Relaxed structures from a DFT study of Sc on Pt's site at the 1/2⟨110⟩ 60° dislocation in Pt (Fm-3m)

They can include metastable forms and reference structures, such as a clean host or a free molecule. Learned potentials proposed many of the starting structures, and made any amorphous part.

The defect in the dipole's cell (Pt629Sc), relaxed in PBEsol with the first 420 atoms held:
630
Lattice="42.2779 0 -0.6929 1.1936 27.1104 0.6847 0 0 8.3149" pbc="T T T"
Pt 19.886 1.14 -0.294
Pt 26.504 3.087 -0.287
Pt 40.86 10.074 -0.264
Pt 42.398 12.442 -0.335
Pt 14.929 1.365 -0.198
Pt 28.166 5.28 -0.194
Pt 23.306 5.441 -0.23
Pt 25.012 7.633 -0.173
Pt 39.349 7.726 -0.17
Pt 31.406 2.979 -0.138
Pt 41.211 3.319 -0.053
Pt 33.006 5.25 -0.098
Pt 37.839 5.403 -0.083
Pt 29.799 7.508 -0.136
Pt 34.577 7.553 -0.115
Pt 39.685 1.034 0.012
Pt 36.293 3.096 -0.031
Pt 6.497 8.136 0.16
Pt 19.104 19.406 0.208
Pt 3.283 10.302 0.276
Pt 1.832 7.935 0.397
Pt 19.376 26.111 0.375
Pt 3.902 3.552 0.641
Pt 0.425 5.613 0.55
Pt 2.385 1.282 0.67
Pt 5.384 5.79 0.67
Pt 7.409 1.505 0.841
Pt 42.799 23.824 0.782
Pt 22.359 1.022 1.047
Pt 17.409 1.259 1.143
Pt 24.053 3.176 1.091
Pt 40.049 12.33 1.115
Pt 41.607 14.702 1.062
Pt 12.444 1.446 1.191
Pt 28.954 3.017 1.151
Pt 19.124 3.394 1.151
Pt 9.064 3.68 1.159
Pt 30.59 5.237 1.244
Pt 25.738 5.352 1.16
Pt 20.866 5.542 1.173
Pt 15.929 5.752 1.247
Pt 27.405 7.556 1.227
Pt 22.625 7.728 1.214
Pt 41.734 7.829 1.162
Pt 38.498 9.97 1.181
Pt 33.849 3.011 1.324
Pt 14.135 3.605 1.255
Pt 35.419 5.313 1.308
Pt 40.266 5.507 1.277
Pt 10.762 5.854 1.346
Pt 32.19 7.507 1.269
Pt 36.963 7.631 1.253
Pt 17.899 7.949 1.26
Pt 13.284 8.148 1.343
Pt 19.616 10.17 1.302
Pt 37.2 0.908 1.405
Pt 42.171 1.156 1.377
Pt 38.747 3.204 1.353
Pt 8.763 8.133 1.436
Pt 14.958 10.408 1.369
Pt 21.236 12.392 1.36
Pt 16.558 12.638 1.411
Pt 2.049 26.11 1.411
Pt 7.009 26.345 1.436
Pt 10.299 10.499 1.458
Pt 11.866 12.784 1.473
Pt 18.149 14.861 1.467
Pt 13.451 15.044 1.499
Pt 8.742 15.061 1.545
Pt 15.062 17.283 1.539
Pt 10.327 17.362 1.539
Pt 7.154 19.589 1.536
Pt 3.893 21.74 1.505
Pt 8.726 21.892 1.52
Pt 5.439 24.047 1.453
Pt 5.625 10.413 1.583
Pt 7.17 12.741 1.56
Pt 4.032 14.919 1.631
Pt 5.595 17.263 1.58
Pt 2.381 19.417 1.591
Pt 16.719 19.502 1.596
Pt 11.931 19.631 1.558
Pt 13.566 21.857 1.617
Pt 10.327 24.161 1.561
Pt 4.186 8.041 1.68
Pt 0.937 10.184 1.742
Pt 2.468 12.557 1.679
Pt 0.869 17.07 1.684
Pt 18.426 21.693 1.653
Pt 20.14 23.853 1.695
Pt 15.229 24.049 1.711
Pt 21.849 25.993 1.715
Pt 11.971 26.372 1.709
Pt 16.908 26.219 1.792
Pt 2.878 5.714 1.933
Pt 1.406 3.435 2.005
Pt 4.893 1.414 2.082
Pt 41.839 25.987 2.124
Pt 6.46 3.672 2.175
Pt 42.273 19.314 2.337
Pt 42.398 12.442 2.437
Pt 19.886 1.14 2.478
Pt 9.943 1.492 2.474
Pt 26.504 3.087 2.484
Pt 21.594 3.28 2.498
Pt 23.306 5.441 2.541
Pt 40.859 10.074 2.507
Pt 14.929 1.365 2.573
Pt 31.406 2.979 2.634
Pt 16.637 3.508 2.587
Pt 28.166 5.28 2.577
Pt 18.411 5.65 2.59
Pt 8.079 5.824 2.644
Pt 29.799 7.508 2.636
Pt 25.012 7.633 2.599
Pt 39.349 7.726 2.602
Pt 20.252 7.835 2.617
Pt 36.293 3.096 2.741
Pt 41.211 3.319 2.719
Pt 11.615 3.668 2.662
Pt 33.006 5.25 2.674
Pt 37.839 5.403 2.688
Pt 13.394 5.828 2.683
Pt 34.577 7.553 2.657
Pt 15.576 8.061 2.684
Pt 21.955 10.049 2.667
Pt 17.285 10.295 2.717
Pt 39.685 1.034 2.783
Pt 11.017 8.177 2.773
Pt 12.629 10.482 2.798
Pt 18.898 12.518 2.77
Pt 14.214 12.732 2.826
Pt 2.986 23.939 2.84
Pt 4.534 26.236 2.789
Pt 6.497 8.136 2.932
Pt 7.97 10.47 2.898
Pt 9.519 12.784 2.899
Pt 15.803 14.967 2.87
Pt 11.096 15.078 2.904
Pt 17.423 17.193 2.923
Pt 7.96 17.331 2.938
Pt 12.695 17.344 2.923
Pt 4.767 19.512 2.939
Pt 9.541 19.634 2.925
Pt 1.466 21.637 2.916
Pt 6.312 21.83 2.886
Pt 11.142 21.902 2.95
Pt 7.883 24.131 2.87
Pt 9.486 26.403 2.935
Pt 3.283 10.302 3.048
Pt 4.817 12.664 3.001
Pt 6.387 15.004 2.968
Pt 3.231 17.173 3.01
Pt 19.104 19.406 2.98
Pt 14.325 19.58 2.967
Pt 15.994 21.783 3.035
Pt 12.779 24.121 3.044
Pt 1.679 14.814 3.077
Pt 17.681 23.958 3.103
Pt 19.376 26.111 3.147
Pt 1.832 7.935 3.169
Pt 14.443 26.308 3.173
Pt 0.425 5.613 3.322
Pt 2.385 1.282 3.441
Pt 3.902 3.552 3.412
Pt 5.385 5.79 3.442
Pt 7.409 1.505 3.613
Pt 42.799 23.824 3.553
Pt 22.359 1.022 3.818
Pt 41.607 14.702 3.833
Pt 17.409 1.259 3.915
Pt 28.954 3.017 3.923
Pt 24.053 3.176 3.863
Pt 19.124 3.394 3.923
Pt 9.064 3.68 3.931
Pt 25.738 5.352 3.931
Pt 20.866 5.543 3.944
Pt 41.734 7.829 3.933
Pt 40.049 12.33 3.886
Pt 12.444 1.446 3.963
Pt 14.135 3.605 4.027
Pt 30.59 5.237 4.016
Pt 40.266 5.507 4.048
Pt 15.929 5.752 4.018
Pt 32.19 7.507 4.04
Pt 27.405 7.556 3.998
Pt 36.963 7.631 4.025
Pt 22.625 7.728 3.986
Pt 17.9 7.949 4.032
Pt 38.498 9.97 3.953
Pt 42.171 1.156 4.149
Pt 33.849 3.011 4.096
Pt 38.747 3.204 4.125
Pt 35.419 5.313 4.079
Pt 10.763 5.854 4.118
Pt 13.284 8.148 4.114
Pt 19.616 10.17 4.074
Pt 14.958 10.408 4.14
Pt 21.236 12.392 4.132
Pt 37.2 0.908 4.177
Pt 8.763 8.133 4.208
Pt 10.299 10.499 4.23
Pt 16.558 12.638 4.183
Pt 11.866 12.784 4.245
Pt 18.149 14.861 4.239
Pt 5.439 24.047 4.225
Pt 2.049 26.11 4.182
Pt 7.009 26.345 4.208
Pt 7.17 12.741 4.331
Pt 13.451 15.044 4.271
Pt 8.742 15.061 4.316
Pt 15.062 17.283 4.311
Pt 10.327 17.362 4.311
Pt 7.153 19.589 4.308
Pt 11.931 19.631 4.33
Pt 3.893 21.74 4.277
Pt 8.726 21.892 4.292
Pt 10.327 24.161 4.332
Pt 5.625 10.413 4.355
Pt 2.468 12.557 4.45
Pt 4.032 14.919 4.403
Pt 5.595 17.263 4.352
Pt 2.381 19.417 4.362
Pt 16.719 19.502 4.367
Pt 18.426 21.693 4.425
Pt 13.566 21.857 4.389
Pt 4.186 8.041 4.452
Pt 0.937 10.184 4.514
Pt 0.869 17.07 4.456
Pt 20.14 23.853 4.467
Pt 15.229 24.049 4.482
Pt 21.849 25.992 4.487
Pt 11.971 26.372 4.48
Pt 16.908 26.219 4.564
Pt 2.878 5.714 4.705
Pt 1.406 3.435 4.777
Pt 4.894 1.414 4.854
Pt 6.46 3.672 4.947
Pt 41.839 25.987 4.895
Pt 42.273 19.314 5.109
Pt 19.886 1.14 5.25
Pt 9.943 1.492 5.246
Pt 42.398 12.442 5.208
Pt 14.929 1.365 5.345
Pt 26.504 3.087 5.256
Pt 21.594 3.28 5.27
Pt 28.166 5.28 5.349
Pt 23.306 5.441 5.313
Pt 40.859 10.074 5.279
Pt 31.406 2.979 5.406
Pt 16.638 3.508 5.359
Pt 11.615 3.668 5.433
Pt 33.006 5.25 5.445
Pt 18.412 5.65 5.362
Pt 8.079 5.824 5.416
Pt 29.799 7.508 5.408
Pt 25.012 7.633 5.37
Pt 34.577 7.553 5.428
Pt 39.349 7.726 5.373
Pt 20.252 7.835 5.389
Pt 21.955 10.049 5.439
Pt 36.293 3.096 5.513
Pt 41.211 3.319 5.491
Pt 37.839 5.403 5.46
Pt 13.394 5.828 5.455
Pt 15.576 8.061 5.456
Pt 11.017 8.177 5.545
Pt 17.285 10.295 5.489
Pt 18.898 12.518 5.542
Pt 39.685 1.034 5.555
Pt 12.629 10.482 5.569
Pt 14.214 12.732 5.597
Pt 15.803 14.967 5.641
Pt 2.986 23.939 5.612
Pt 7.883 24.131 5.642
Pt 4.534 26.236 5.56
Pt 6.497 8.136 5.703
Pt 7.97 10.47 5.67
Pt 9.519 12.784 5.67
Pt 6.387 15.004 5.739
Pt 11.096 15.078 5.675
Pt 17.423 17.193 5.695
Pt 7.96 17.331 5.71
Pt 12.695 17.344 5.695
Pt 4.767 19.512 5.711
Pt 9.541 19.634 5.697
Pt 14.325 19.58 5.739
Pt 1.465 21.637 5.688
Pt 6.312 21.83 5.658
Pt 11.142 21.902 5.722
Pt 9.486 26.403 5.706
Pt 3.283 10.302 5.819
Pt 4.817 12.664 5.772
Pt 1.679 14.814 5.848
Pt 3.231 17.173 5.782
Pt 19.104 19.406 5.751
Pt 15.994 21.783 5.807
Pt 12.779 24.121 5.815
Pt 1.832 7.935 5.94
Pt 17.68 23.958 5.875
Pt 19.376 26.111 5.919
Pt 14.443 26.308 5.944
Pt 0.425 5.613 6.093
Pt 2.385 1.282 6.213
Pt 3.902 3.552 6.184
Pt 5.385 5.79 6.213
Pt 42.799 23.824 6.325
Pt 7.409 1.505 6.384
Pt 22.359 1.022 6.59
Pt 24.053 3.176 6.634
Pt 41.607 14.702 6.605
Pt 17.409 1.259 6.687
Pt 12.444 1.446 6.735
Pt 28.954 3.017 6.695
Pt 19.124 3.394 6.695
Pt 9.064 3.68 6.702
Pt 25.738 5.352 6.703
Pt 20.866 5.543 6.716
Pt 41.734 7.829 6.705
Pt 38.498 9.97 6.725
Pt 40.049 12.33 6.658
Pt 14.135 3.605 6.798
Pt 30.59 5.237 6.788
Pt 40.266 5.507 6.82
Pt 15.929 5.752 6.79
Pt 32.19 7.507 6.812
Pt 27.405 7.556 6.77
Pt 36.963 7.631 6.797
Pt 22.625 7.728 6.758
Pt 17.9 7.949 6.803
Pt 19.616 10.17 6.846
Pt 37.2 0.908 6.948
Pt 42.171 1.156 6.921
Pt 33.849 3.011 6.867
Pt 38.747 3.204 6.897
Pt 35.419 5.313 6.851
Pt 10.762 5.854 6.889
Pt 13.284 8.148 6.886
Pt 14.958 10.408 6.912
Pt 21.236 12.392 6.904
Pt 8.763 8.133 6.98
Pt 10.299 10.499 7.002
Pt 16.558 12.638 6.954
Pt 11.866 12.784 7.017
Pt 18.149 14.861 7.011
Pt 13.451 15.044 7.042
Pt 3.893 21.74 7.048
Pt 5.439 24.047 6.996
Pt 2.049 26.11 6.954
Pt 7.009 26.345 6.979
Pt 5.625 10.413 7.126
Pt 7.17 12.741 7.103
Pt 8.742 15.061 7.088
Pt 5.595 17.263 7.123
Pt 15.062 17.283 7.083
Pt 10.327 17.362 7.083
Pt 2.381 19.417 7.134
Pt 16.719 19.502 7.139
Pt 7.153 19.589 7.08
Pt 11.931 19.631 7.101
Pt 8.726 21.892 7.063
Pt 10.327 24.161 7.104
Pt 4.186 8.041 7.224
Pt 2.468 12.557 7.222
Pt 4.032 14.919 7.174
Pt 0.869 17.07 7.227
Pt 18.426 21.693 7.196
Pt 13.566 21.857 7.16
Pt 20.14 23.853 7.239
Pt 0.937 10.184 7.286
Pt 15.229 24.049 7.254
Pt 21.849 25.992 7.259
Pt 16.908 26.219 7.336
Pt 11.971 26.372 7.252
Pt 1.406 3.435 7.549
Pt 2.878 5.714 7.477
Pt 4.893 1.414 7.625
Pt 6.46 3.672 7.718
Pt 41.839 25.987 7.667
Pt 42.273 19.314 7.88
Pt 9.943 1.492 8.018
Pt 21.594 3.28 8.042
Pt 16.637 3.508 8.131
Pt 18.411 5.65 8.134
Pt 11.615 3.668 8.205
Pt 8.079 5.824 8.187
Pt 13.393 5.828 8.227
Pt 20.252 7.835 8.16
Pt 15.576 8.061 8.227
Pt 21.955 10.049 8.211
Pt 11.017 8.177 8.317
Pt 17.285 10.295 8.261
Pt 12.629 10.482 8.341
Pt 18.898 12.518 8.314
Pt 4.533 26.236 8.332
Pt 7.97 10.47 8.442
Pt 14.214 12.732 8.369
Pt 9.519 12.784 8.442
Pt 15.803 14.967 8.413
Pt 11.096 15.078 8.447
Pt 6.312 21.83 8.429
Pt 2.986 23.939 8.384
Pt 7.883 24.131 8.414
Pt 4.817 12.664 8.544
Pt 6.387 15.004 8.511
Pt 17.423 17.193 8.467
Pt 7.96 17.331 8.482
Pt 12.695 17.344 8.467
Pt 4.767 19.512 8.483
Pt 9.541 19.634 8.468
Pt 14.325 19.58 8.511
Pt 1.465 21.637 8.46
Pt 11.142 21.902 8.493
Pt 9.485 26.403 8.478
Pt 1.679 14.814 8.62
Pt 3.231 17.173 8.554
Pt 15.994 21.783 8.578
Pt 17.68 23.958 8.647
Pt 12.779 24.121 8.587
Pt 14.443 26.308 8.716
Pt 24.827 0.911 -0.366
Pt 29.762 0.767 -0.278
Pt 39.257 14.587 -0.259
Pt 36.134 9.881 -0.16
Pt 37.695 12.227 -0.21
Pt 26.67 9.848 -0.117
Pt 31.403 9.784 -0.119
Pt 28.282 12.095 -0.078
Pt 32.985 12.09 -0.126
Pt 29.864 14.38 -0.053
Pt 34.551 14.411 -0.137
Pt 34.731 0.805 -0.012
Pt 23.577 12.266 -0.046
Pt 25.168 14.485 0.007
Pt 26.754 16.712 0.05
Pt 31.416 16.69 -0.044
Pt 32.925 19.012 -0.028
Pt 20.489 14.737 0.059
Pt 22.1 16.958 0.117
Pt 28.375 18.96 0.082
Pt 31.144 21.305 0.111
Pt 23.797 19.184 0.163
Pt 25.849 21.376 0.171
Pt 20.872 21.596 0.25
Pt 29.299 25.688 0.239
Pt 32.731 23.502 0.294
Pt 22.62 23.74 0.269
Pt 24.332 25.87 0.276
Pt 34.35 25.661 0.59
Pt 36.346 21.351 0.747
Pt 37.836 23.591 0.777
Pt 39.352 25.862 0.752
Pt 41.308 21.53 0.868
Pt 27.289 0.825 1.028
Pt 39.897 19.207 1.012
Pt 38.442 16.841 1.138
Pt 35.34 12.139 1.225
Pt 36.905 14.481 1.192
Pt 32.246 0.743 1.264
Pt 29.037 9.796 1.27
Pt 33.769 9.809 1.252
Pt 24.306 9.938 1.27
Pt 30.634 12.067 1.288
Pt 25.928 12.161 1.322
Pt 32.21 14.347 1.302
Pt 33.744 16.677 1.294
Pt 35.233 19.004 1.254
Pt 27.515 14.4 1.365
Pt 22.828 14.608 1.42
Pt 29.088 16.658 1.396
Pt 30.658 18.972 1.384
Pt 24.425 16.828 1.473
Pt 19.766 17.08 1.525
Pt 26.083 19.067 1.532
Pt 28.387 21.289 1.489
Pt 30.123 23.476 1.545
Pt 21.459 19.299 1.578
Pt 33.669 21.314 1.589
Pt 23.325 21.488 1.604
Pt 25.111 23.617 1.598
Pt 26.81 25.758 1.621
Pt 31.792 25.652 1.74
Pt 35.277 23.476 2.021
Pt 36.844 25.732 2.11
Pt 40.328 23.708 2.185
Pt 38.858 21.43 2.25
Pt 24.827 0.91 2.406
Pt 40.79 16.959 2.446
Pt 29.757 0.765 2.493
Pt 39.258 14.587 2.513
Pt 37.553 19.098 2.489
Pt 36.134 9.879 2.612
Pt 32.99 12.064 2.649
Pt 37.695 12.226 2.562
Pt 34.553 14.402 2.635
Pt 36.096 16.728 2.606
Pt 31.402 9.776 2.654
Pt 26.669 9.851 2.654
Pt 28.281 12.095 2.694
Pt 23.579 12.267 2.725
Pt 29.865 14.363 2.72
Pt 31.418 16.655 2.736
Pt 34.722 0.799 2.757
Pt 25.168 14.488 2.779
Pt 20.488 14.736 2.831
Pt 26.753 16.718 2.823
Pt 28.403 18.977 2.843
Pt 32.915 19.01 2.757
Pt 30.981 21.274 2.84
Pt 22.097 16.953 2.889
Pt 23.776 19.181 2.937
Pt 25.812 21.383 2.947
Pt 27.608 23.509 2.935
Pt 20.865 21.595 3.023
Pt 22.615 23.739 3.042
Pt 29.282 25.689 3.017
Pt 24.33 25.868 3.048
Pt 32.667 23.456 3.069
Pt 34.321 25.641 3.358
Pt 36.365 21.349 3.516
Pt 37.839 23.594 3.545
Pt 39.352 25.864 3.521
Pt 41.308 21.529 3.639
Pt 27.288 0.823 3.801
Pt 39.895 19.206 3.785
Pt 38.442 16.84 3.912
Pt 32.246 0.741 4.034
Pt 29.037 9.797 4.043
Pt 33.769 9.81 4.028
Pt 24.306 9.938 4.042
Pt 35.34 12.141 3.999
Pt 36.905 14.481 3.964
Pt 35.233 19 3.992
Pt 30.634 12.068 4.061
Pt 25.928 12.162 4.094
Pt 27.516 14.402 4.137
Pt 32.21 14.356 4.062
Pt 33.744 16.684 4.069
Pt 22.828 14.608 4.192
Pt 29.089 16.663 4.167
Pt 24.425 16.828 4.247
Pt 30.65 18.981 4.219
Pt 19.766 17.081 4.297
Pt 26.084 19.065 4.266
Pt 28.395 21.286 4.283
Pt 33.738 21.318 4.346
Pt 30.118 23.467 4.321
Pt 21.46 19.301 4.351
Pt 23.329 21.488 4.381
Pt 25.112 23.616 4.378
Pt 26.81 25.757 4.397
Pt 31.79 25.647 4.508
Pt 35.308 23.492 4.788
Pt 36.857 25.739 4.878
Pt 38.859 21.426 5.024
Pt 40.329 23.707 4.956
Pt 24.828 0.911 5.177
Pt 40.79 16.959 5.217
Pt 29.761 0.767 5.263
Pt 37.696 12.227 5.334
Pt 39.258 14.587 5.285
Pt 37.538 19.1 5.265
Pt 26.67 9.849 5.425
Pt 31.404 9.784 5.427
Pt 36.134 9.882 5.385
Pt 32.985 12.091 5.422
Pt 34.55 14.412 5.406
Pt 36.096 16.736 5.377
Pt 34.733 0.808 5.529
Pt 28.282 12.097 5.465
Pt 23.577 12.265 5.496
Pt 29.865 14.38 5.494
Pt 31.414 16.693 5.519
Pt 32.923 19.02 5.532
Pt 25.167 14.484 5.551
Pt 20.489 14.737 5.603
Pt 26.756 16.712 5.597
Pt 28.378 18.96 5.618
Pt 31.2 21.309 5.56
Pt 22.1 16.959 5.661
Pt 23.799 19.186 5.712
Pt 25.859 21.376 5.722
Pt 27.636 23.509 5.714
Pt 20.873 21.597 5.796
Pt 32.745 23.503 5.846
Pt 22.621 23.741 5.815
Pt 29.3 25.683 5.792
Pt 24.333 25.87 5.82
Pt 34.356 25.666 6.131
Pt 36.36 21.347 6.29
Pt 37.845 23.592 6.318
Pt 39.357 25.864 6.294
Pt 41.308 21.529 6.412
Pt 27.291 0.826 6.572
Pt 39.894 19.206 6.557
Pt 36.905 14.484 6.736
Pt 38.441 16.842 6.683
Pt 32.253 0.748 6.807
Pt 29.038 9.798 6.813
Pt 33.768 9.817 6.798
Pt 24.306 9.936 6.814
Pt 30.633 12.08 6.832
Pt 35.34 12.145 6.769
Pt 32.203 14.392 6.84
Pt 33.749 16.693 6.838
Pt 35.213 19.006 6.782
Pt 25.922 12.15 6.865
Pt 27.507 14.382 6.908
Pt 29.093 16.683 6.942
Pt 22.828 14.609 6.963
Pt 24.427 16.83 7.017
Sc 30.627 19.058 6.954
Pt 28.505 21.287 7.043
Pt 19.767 17.081 7.068
Pt 26.106 19.062 7.055
Pt 21.464 19.303 7.122
Pt 33.702 21.32 7.127
Pt 23.347 21.491 7.149
Pt 30.186 23.46 7.086
Pt 25.127 23.619 7.145
Pt 26.818 25.76 7.166
Pt 31.807 25.662 7.28
Pt 35.309 23.487 7.56
Pt 40.329 23.707 7.729
Pt 36.86 25.739 7.652
Pt 38.856 21.427 7.797
Pt 40.79 16.959 7.988
Pt 37.536 19.104 8.033
Pt 36.096 16.736 8.151
Pt 27.637 23.512 8.472
